DFT results

We ran DFT-r2SCAN on a Ti-for-Zr substitution (site 2 of 3) in Zr3Al2 (P42/mnm) (1 in 24) and found that its lattice constant a is 7.646 Å, its lattice constant c is 6.953 Å, its mean distance from the doped site to its 6 nearest neighbours is 2.830 Å and its change in volume per atom is -0.749 %.